1. TiNb5Ge3 (R3): PET-OMat-S (machine-learned potential) c11 191.8 GPa, c12 111.7 GPa, c13 105.2 GPa, c33 249.3 GPa, c44 44.33 GPa
2. Sn2SiSe4 (Cm): PET-OMAD-S (machine-learned potential) cell volume per atom 28.3 Å3/atom
3. PbAt2 (R-3m), isolated sheet, 3 layers: LAK conduction-band effective mass 0.18 m₀
4. ScZrTiNbC4 (Imma): HSE06 cell volume per atom 11.5 Å3/atom
5. V (vanadium metal) (Fd-3m), (001) face, 8.0 Å film: MEAM (force field) surface formation energy 2.56 J m-2; vs experiment: V (bcc, Im-3m): mean surface energy 2.5 J/m²
6. Ag4Al5 (I4/mmm): MGGAC average DOS within approximately ±0.2 eV of the Fermi level 0.335 states/eV per atom
7. beta-tungsten monoboride, substitutional Ag on the W site, 1 in 14: HSE06 average DOS within approximately ±0.4 eV of the Fermi level 0.290 states/eV per atom
8. U2Ru2Sn(100) surface (P4/mbm), 7.5 Å film: HSE06 WF 3.22 eV
9. Y5As3 (P6_3/mcm), substitutional Hf on the Y site (15-fold site), 1 in 20: r2SCAN average DOS within approximately ±0.4 eV of the Fermi level 0.638 states/eV per atom
10. H6AlO4Br (C2/c), substitutional S on the Br site, 1 in 4: DD-r²SCANH computed energy gap between occupied and unoccupied states 4.875 eV, total spin moment ms of the cell 1 μB, maximum local spin moment 0.529 μB
11. PdFeCl4 (I-4): WC computed energy gap between occupied and unoccupied states 0.000 eV
12. InGa2Te3 (Cm): HSE06+D3(BJ) computed direct band gap 1.456 eV, hole effective mass mh* harmonically averaged over directions 0.339 m₀
13. In2Al2BAs5 (Cm): r2SCAN cell volume per atom 22.8 Å3/atom
14. TaSn2Se6 (C2/m): rVV10 lowest optical-branch frequency at the BZ center (negative for an imaginary mode) -68.05 1/cm
15. Sr2HfPtO6 (C2/m), neutral O interstitial, 30-atom cell, from the pure elements: PBEsol formation energy 1.32 eV
16. Y2AlCoIr2 (C2/m): MACE-MPA-0 (machine-learned potential) vt (polycrystal) 2.146 km s⁻¹, Debye characteristic temperature from elastic data 276.0 K
17. MnAlSi (I4mm), Bi substituting for Si, 1 in 16: r2SCAN total spin moment ms of the cell 1 μB, maximum local spin moment 0.315 μB
18. Cu2HgSiS3Te (Cm), substitutional Sb on the Si site, 1 in 4: MACE-MPA-0 (machine-learned potential) substitution energy 1.33 eV
19. Sn3Ge4S3Te4 (Cm): rev-vdW-DF2 formation energy -0.31 eV per atom
20. VNi (P4/nmm), substitutional Au on the Ni site, 1 in 16: HSE06 average DOS within approximately ±0.4 eV of the Fermi level 0.594 states/eV per atom
21. luzonite Cu3AsS4, substitutional In on the Cu site (site 1 of 2), 1 in 12: TM average DOS within approximately ±0.4 eV of the Fermi level 0.295 states/eV per atom
22. BaScAuS3(010) surface (P2_1/m), 3.9 Å film: PBEsol electron affinity χ 2.73 eV
23. In5N4P (R3m): PBEsol bulk modulus B0 113 GPa
24. NaAgTe2O7 (Imma): N12 (remark: doubtful: it includes the strain energy of another functional's geometry) formation energy referenced to the Imma phases of Ag2Te2O7 and Na2Te2O7 -4.408 meV per atom
25. Zr4PN2 (Cmcm): r2SCAN average DOS within approximately ±0.4 eV of the Fermi level 0.441 states/eV per atom
26. FeBi2SnO6(010) surface (P2_1/c), 9.0 Å film: PBEsol+DMFT largest screened d-shell local moment in the paramagnetic phase 3.849 μB, maximum instantaneous local moment of a d shell 3.871 μB
27. AuAg4In(010) surface (Cmmm), 12.5 Å film: HSE06 (remark: doubtful: it includes the strain energy of another functional's geometry) surface formation energy 0.93 J m-2
28. Mg4IrNiIn2 (P-6m2), substitutional Al on the Mg site (next to 3 In, 3 Ir, 4 Mg and 1 Ni), 25% Al: PBEsol average DOS within approximately ±0.4 eV of the Fermi level 0.388 states/eV per atom
29. Pd3Au3Cu2 (Immm): PBEsol lowest optical-branch frequency at the BZ center (negative for an imaginary mode) 81.51 1/cm
30. RbEuS2(11-20) surface (R-3m), 8.3 Å film: PBEsol surface formation energy 0.60 J m-2
31. YPd4Ga8 (I4/mmm): optB86b-vdW formation energy -0.55 eV per atom
32. In3Ga2P3Sb2 (Cm): r²SCAN+D4 computed band gap 0.36 eV